Calculated properties

NbMoAs4 (P2/m), 1 + 1 superlattice; r2SCAN; mean bond length at the Nb site for 11-fold coordination 2.851 Å; mean bond length at the Mo site for 11-fold coordination 2.818 Å